D022 Pd3In, Tl on the In site, 1 of 8 replaced
functional: r²SCAN+SOC
density of states within about 0.4 eV of the Fermi level: 0.482 states/eV per atom

Cu2SiS3 (Cmc21)
functional: HSE
calculated widest gap near the Fermi level: 2.496 eV
calculated gap between filled and empty levels: 2.496 eV
lab value: Cu2SiS3 (phase not stated): band gap = 2.56 eV

BaRh3Ge2 (P6/mmm), Y on the Ba site, 1 of 6 replaced
functional: r²SCAN
lattice constant a: 5.817 Å
lattice constant c: 3.694 Å
mean distance from the doped site to its 20 nearest neighbours: 3.396 Å
change in volume per atom: -1.356 %

HgTeSe2 (C2/m)
functional: DFT-LDA
remark: doubtful: the gap is so narrow that the bands may be inverted
hole mass (harmonic mean over directions): 0.431 m_e

Hf2Ni4ZnGa (P-3m1), (11-20) facet, thickness t = 10.1 Å
functional: r²SCAN
density of states within about 0.2 eV of the Fermi level: 0.620 states/eV per atom

Sr2GeS4 (Fddd)
functional: LMBJ
hole mass (harmonic mean over directions): 1.152 m_e

NaHF2 (Pnnm), (001) surface, 5.2 Å film
functional: DFT-LDA
remark: doubtful: it includes the strain energy of another functional's geometry
surface energy: 0.6 J/m²

VSe5 (Cmcm), ultrathin sheet, 1-layer slab
functional: DFT-LDA
remark: doubtful: the k-mesh, or the interpolation on it, may be too coarse
density of states within about 0.2 eV of the Fermi level: 0.318 states/eV per atom

CaVGe3 (P63/mmc)
functional: PET-OMAD-S (machine-learned potential)
remark: without LO-TO splitting
highest zone-center phonon: 302 cm⁻¹

Nb3Ru (Cmcm)
functional: r²SCAN
lattice constant a: 6.453 Å
lattice constant b: 9.083 Å
lattice constant c: 4.558 Å
density: 9.441 g/cm³
mean distance to the nearest neighbour: 2.779 Å
shortest distance between two atoms: 2.778 Å

ordered BeSe0.5Te0.5 (P-4m2), neutral native Be interstitial, 32-atom supercell
functional: GGA-PBEsol
remark: doubtful
net spin moment of the cell: 0.143 μB
largest spin moment on one atom: 0.036 μB

Sc3ZrO6 (P21/m), neutral O vacancy (site 2 of 6), 40-atom cell, from the pure elements
functional: HSE
remark: doubtful: it includes the strain energy of another functional's geometry
formation energy: 6.9 eV

MoNi4 (I4/m)
functional: GGA-PBEsol
formation energy: -0.1 eV per atom

BaAg2SiSe2Te2 (C2), (100) facet, thickness t = 3.7 Å
functional: r²SCAN
surface energy: 0.3 J/m²

NiPtBi2 (P-3m1)
functional: GGA-PBEsol
lowest optical phonon at the zone centre (negative if imaginary): 92.49 cm⁻¹

ordered Cs2As0.5P2.5 (Cm)
functional: PBE0
remark: doubtful: it includes the strain energy of another functional's geometry
energy of mixing from Cs2As3 and Cs2P3 in the Fmmm structure: 10.13 meV/atom